Computed values

Crystal	Space group	System	Method	Remark	Result
the aqueous cleavage of the Si-F bond of Si(SiH3)3-F (a cluster model of silicon after a halogen's etch) by acid hydrolysis with H3O⁺	-	3 further explicit waters, etchant at 1 mol/L, direct path with no adduct	ωB97M-V/SMD//B3LYP-D4	this method missed its lab check; the change with temperature is unreliable; a structure keeps a stray imaginary mode; rough, as its top isn't a saddle; probably too high, as the hydronium must stay beside the bond	free energy of activation ΔG_act (80 °C, max. rise from reactants or any prior minimum) 101.3 kJ/mol; lg(k/s⁻¹) per bond from Eyring theory at 80 °C and c(etchant) = 1 mol/L -2.1; free energy of activation ΔG_act (160 °C, max. rise from reactants or any prior minimum) 115.9 kJ/mol; lg(k/s⁻¹) per bond from Eyring theory at 160 °C and c(etchant) = 1 mol/L -1.0
the reaction CH2CHC(O)CHCHCHC* + O* → CH2CHC(O)CHCCHC* + OH* on Ni(111)	-	-	RPBE//rev-vdW-DF2	close to its periodic image, so may depend on the cell's size	activation barrier with respect to the separately adsorbed reactants 1.55 eV
perovskite CaZrO3	-	(001) film at +1% biaxial strain, space group P21/m	r2SCAN+rVV10	not checked against measurements	Zr-site ECoN 6; maximum displacement of zirconium atoms from their ideal sites 0.00 Å; maximum displacement of oxygen atoms from their ideal sites 0.64 Å
H₂O₂ on the bare TiN(100) surface	-	coverage 0.86 × 10¹⁴ cm⁻², molecular state	r2SCAN+rVV10	at best metastable, as a reacted form is lower in r2SCAN+rVV10	shortest bond length between an O atom of the adsorbate and an Ti atom of the surface 2.26 Å; shortest donor-H-to-acceptor distance in O-H···N hydrogen bonds from the adsorbate 1.81 Å; maximum adsorption-induced O–H bond length change 0.033 Å; maximum change in O–O bond length upon adsorption 0.010 Å
gas-phase dissociation ZrCl3(O2CH)⁺ → ZrCl3 + O2CH⁺ (rearranged)	-	-	ωB97M-V//ωB97X-D3(BJ)	not checked against measurements	D(0 K) 2.16 eV
Ga2O3	C2/m	β-gallia-type structure, axes b < c < a, β = 104°, in biaxial tension in (100), equal strains in the plane, free along its normal	r²SCAN	on a k-mesh that may miss the band edges	theoretical bandgap under a biaxial strain of 0% 2.96 eV; theoretical bandgap under a biaxial strain of 0.8% 2.90 eV; theoretical bandgap under a biaxial strain of 2% 2.82 eV; theoretical bandgap under a biaxial strain of 4% 2.69 eV; theoretical bandgap under a biaxial strain of 6% 2.56 eV
wurtzite Al₀.₇₅Sc₀.₂₅N(0001) sandwiched between short-circuited Zr-terminated ZrB₂(0001) electrodes	-	8 cation planes thick, ordered alloy with zigzag chains of the rarer cation, AlB2-type ZrB2 strained to fit the film, abrupt single-domain model, at the interface that the polarization points away from	r2SCAN+rVV10	not checked against measurements	area-normalised count of contacts from film scandium to electrode zirconium 8.4 per nm²; minimum distance between Sc in the film and Zr in the electrode 3.06 Å; average Sc(film)–Zr(electrode) contact distance 3.08 Å
interstitial Mo inside the layer in free-standing monolayer MoS2 (2H) under 2% biaxial compression	-	-	dielectric-dependent range-separated hybrid r2SCAN	the same atoms are lower as another defect; such values missed their lab check	donor level (0/+1) above E_v 0.55 eV; donor level (0/+1) below E_c 2.46 eV; CTL (+1/0) w.r.t. vacuum -6.02 eV; acceptor level (-1/0) above E_v 2.56 eV; acceptor level (-1/0) below E_c 0.45 eV; CTL (0/-1) w.r.t. vacuum -4.01 eV
bare Ru(0001) surface	-	I atom (bonded to Hf, and to 3 Ru of the surface; one of 2 alike) of intact adsorbed HfI4, adsorbed at an areal density of 0.99/nm²	r2SCAN ΔSCF on r2SCAN+rVV10 geometries	not checked against measurements; partly dissociated, with a bond stretched by over 18%	I 3d5/2 binding energy shift relative to I bonded to Hf in gas-phase HfI₄ (work function of the adsorbate-free surface added) -0.94 eV; I 3d5/2 binding-energy shift excluding final-state relaxation, relative to I bound to Hf in gaseous HfI₄ and aligned to the vacuum level by adding the adsorbate-free work function 1.66 eV; I 3d5/2 BE shift due to final-state effects, referenced to I bound to Hf in HfI₄ vapor (WF of the adsorbate-free surface added to the BE) -2.60 eV
gaseous Lu(OH)2	-	name: dihydroxolutetium	ωB97M-V//ωB97X-D3(BJ)	-	E(cation//cation) − E(cation//neutral) -0.10 eV; energy of the optimised anion relative to the vertically formed anion -0.04 eV
cubic copper	Fm3̄m	stretched along [100] with all other stress components relaxed to a constant 2 GPa hydrostatic tension, stress and strain in excess of their hydrostatic values	r²SCAN	past the first instability in r2SCAN	volume change at 12.5% tensile strain 4.1 %; volume change at 15% tensile strain 5.5 %; volume change at 17.5% tensile strain 6.9 %; volume change at 20% tensile strain 8.4 %; volume change at 22.5% tensile strain 10.0 %; volume change at 25% tensile strain 11.7 %
gas-phase reaction SnF3(OH) → SnF2(OH) + F	-	-	PBE0-D3(BJ)	-	BDE_298 436.7 kJ/mol; ΔS_rxn at 298 K and 1 bar 142 J/(mol K)
the reaction Mo(N(CH3)2)4* + H* → Mo(N(CH3)2)3* + HN(CH3)2* on Mo(110) precovered with 11.4 H per nm²	-	1.75 nm² cell	rev-vdW-DF2	-	breaking Mo-N bond distance at the TS 2.31 Å; length of the forming N-H bond in the transition state 1.32 Å; modulus of the imaginary harmonic frequency of the transition structure on a rigid slab 1100 cm-1; Bader charge on the adsorbate in the transition state (net) -0.58 e; ZPE difference between transition state and initial state -0.04 eV
amorphous InGaZnO_x (In/Ga/Zn molar ratio 1/1/2)	-	O atom (of a hydroxyl; neighbours Zn at 1.92 Å (which has 4 O), Zn at 2.01 Å (4 O), In at 2.45 Å (6 O); H at 0.988 Å; 0.99 Å from the defect) at interstitial H (charge +1; as a hydroxyl; nearest metals Zn at 2.3 Å, Zn at 2.5 Å, Ga at 2.5 Å, In at 2.9 Å and Ga at 3.0 Å)	r2SCAN with a full core hole	such values missed their lab check; a learned potential made the glass	O K-edge absorption onset shift relative to the same atom without the defect 2.09 eV; O K-edge XAS spectral centroid relative to that of the same atom in the absence of the defect 0.75 eV
an NbOI2-type monolayer of NbOCl2	-	at +2% strain along the metal-oxygen chain axis with the other axis held, relaxed from a polar start	HSE06 on r2SCAN+rVV10 geometries	not checked against measurements	valence band maximum relative to the vacuum above (at 0.75 of the way from X to S) -6.734 eV; CB edge position (Y point) vs. top vacuum level -4.684 eV
In-Ga-O in the amorphous phase (In:Ga at. ratio 1:5)	-	O atom (neighbours Ga at 1.83 Å (which has 4 O), Ga at 1.97 Å (5 O), In at 2.11 Å (4 O); 5.81 Å from the defect) at an O vacancy holding one H (charge 0; as H on metal; the missing O was bonded to 3 Ga; nearest metals Ga at 1.8 Å, Ga at 1.8 Å, Ga at 2.4 Å, Ga at 3.4 Å and Ga at 3.5 Å)	r²SCAN	a learned potential made the glass; this form is never the stable one in HSE06	s-projected atomic spin population (PAW sphere) 0.006 electrons; spin-up minus spin-down p occupancy of the atom's PAW sphere 0.068 electrons